Calculations on single Ga atom on freestanding 1T-TiS$_{2}$ monolayer with two S vacancies at nearest sites on opposite faces with RPBE on r²SCAN+rVV10 geometries (remark: the same calculation in r2SCAN+rVV10 missed its lab check; the empty opening is metastable) yield a depth of the deepest binding site below the free-atom energy (positive if bound) of 2.25 eV, an E$_{TS}$ (through-sheet penetration, free atom = 0) of -0.52 eV, a most favourable site energy, adatom on the perfect sheet taken as zero of 0.22 eV and a ΔE$_{TS}$ for passing through the sheet (ref. adatom on pristine sheet) of 1.95 eV.
Calculations on Re$_{\mathrm{Hf}}$ in monoclinic HfO$_{2}$ with HSE06 yield a nearest-neighbour distance d$_{NN}$ of Re (neighbour: O), charge +3 of 1.81 Å, a distance of the Re atom from the lattice site, charge +3 of 0.03 Å, a nearest-neighbour distance d$_{NN}$ of Re (neighbour: O), charge +2 of 1.84 Å, a distance of the Re atom from the lattice site, charge +2 of 0.06 Å, a nearest-neighbour distance d$_{NN}$ of Re (neighbour: O), charge +1 of 1.94 Å and a distance of the Re atom from the lattice site, charge +1 of 0.05 Å.
Calculations on the reaction Ge2H6(g) → GeH3* + GeH3* (dissociative adsorption) at two bonded surface atoms (bare Ge and bare Ge) on hydrogen-passivated silicon (110) surface outside the reaction site (1.25 nm² cell) with HSE06-D3(BJ)//r²SCAN+rVV10 with a CCSD(T) cluster correction (remark: not checked against measurements) yield an energy of adsorption before reaction, with negative values for bound states of -0.49 eV.
Calculations on Cr$_{\mathrm{Hf}}$ in CdI2-type HfS$_{2}$ (with the pure elements as reservoirs) with r²SCAN+rVV10 with HSE06 band edges (remark: not checked against measurements) yield a formation energy ΔE$_{f}$ with the Fermi level at the center of the bandgap of 3.01 eV and a ground-state defect charge for E$_{F}$ − E$_{V}$ = E$_{g}$/2 of -1 e.